- Ta3B4 [Immm], Ru substituting for Ta (7-fold site), 1 in 15: vdW-DF-cx average DOS within approximately ±0.4 eV of the Fermi level 0.304 states/eV per atom
- BaCuSi [#129], neutral interstitial H atom (H(i)), supercell size: 24 atoms: r2SCAN maximum atomic displacement in the host lattice 0.144 angstrom
- Lu2MoO6(101) slab [#121], film 7.7 angstroms in thickness: PBEsol VBM depth below vacuum 6.51 eV
- Zr2InC [#166], substitutional Sn impurity at the In site (Sn(In)), site fraction 1/7: r2SCAN substitution energy E_sub -0.30 eV
- Ti3TaIn2C2 [#156]: HSE06 calculated bandgap energy 0.00 eV
- RhO2 [Pa-3], (110) surface, 5.1 Å film: mBEEF vacuum work function 6.01 eV
- Hf5Pt3 [#193], neutral vacant Hf site (Va(Hf)) (8-fold site), 32-atom supercell, Pt-rich conditions: PBEsol formation energy -0.24 eV
- Y2Pt4InAl, (10-10) film, about 8 Å thick, with Ag for the outermost Pt: HSE06 calculated bandgap energy 0.00 eV
- WMo4S5Se5 [#8], ultrathin sheet, 1-layer: r²SCAN+D3(BJ) (remark: doubtful) E_vac − E_CBM 4.14 eV
- Y5GeTe4 [#87]: HSE06 (remark: doubtful: it includes the strain energy of another functional's geometry) E_form -1.52 eV/atom
- Pt5CdP [#123], neutral P-on-Pt antisite defect (P(Pt)) (11-fold site), supercell size: 28 atoms: rev-vdW-DF2 average DOS within approximately ±0.4 eV of the Fermi level 0.336 states/eV per atom
- LiAuP2 [#12]: LDA (remark: doubtful: the gap is so narrow that the bands may be crossed or inverted) calculated direct gap E_g,dir 1.374 eV
- LaCoC [#131], substitutional Gd impurity at the La site (Gd(La)), site fraction 1/8: PBEsol+SOC average DOS within approximately ±0.4 eV of the Fermi level 0.717 states/eV per atom, net spin magnetic moment per cell 7.011 Bohr magnetons, largest single-site spin moment (m_max) 6.747 Bohr magnetons, largest absolute orbital contribution to an atom's magnetic moment 0.026 Bohr magnetons
- InGa2BAs4(010) slab [#8], film 5.9 angstroms in thickness: LDA E_vac − E_CBM 5.06 eV
- ZrNi2Al5 [#12], substitutional Hf impurity at the Zr site (Hf(Zr)), site fraction 1/4: HSE06 (remark: doubtful: it includes the strain energy of another functional's geometry) substitution energy E_sub 0.43 eV
- HfTaS2Se2 [#8], ultrathin sheet, 1-layer: rVV10 (remark: doubtful) vacuum work function 5.36 eV
- Ag2TeS2Se(010) slab [#36], film 4.2 angstroms in thickness: HSE06 avg. NN distance r_NN 2.417 angstrom, z_max − z_min of the slab's atomic positions 2.200 angstrom, smallest interatomic separation 2.353 angstrom
- Mg6VCrO8 [#123]: PBEsol+DMFT largest long-lived d-shell local moment in the paramagnetic state 3.861 Bohr magnetons, largest instantaneous d-shell magnetic moment 3.910 Bohr magnetons
- Nb4Co5Sb5 [I-4], neutral Sb-on-Co antisite (8-fold site), 28-atom cell: DD-r²SCANH calculated max. energy gap near E_F 0.475 eV, calculated energy gap between occupied and unoccupied states 0.067 eV
- V3PO7 [R3m], (11-20) surface, 8.0 Å film: r²SCAN+D3(BJ)-ATM VBM depth below vacuum 4.60 eV
- CsLiTlBi(11-20) slab [#160], film 9.8 angstroms in thickness: HSE06 E_surf 0.27 J/m2
- Ca2W2N5(001) slab [#12], film 22.8 angstroms in thickness: HSE06 (remark: doubtful: it includes the strain energy of another functional's geometry) E_surf 0.75 J/m2
- Gd2Sn2O7 (gadolinium stannate) [#227], substitutional Si impurity at the Sn site (Si(Sn)), site fraction 1/8: PBEsol lattice parameter a 10.36 angstrom, average bond length at the dopant site (6 nearest neighbors) 1.838 angstrom, change in average atomic volume -2.658 %
- CaSc4Ni5 [P4/mmm], (101) surface, 12.4 Å film: r2SCAN average DOS within approximately ±0.2 eV of the Fermi level 0.708 states/eV per atom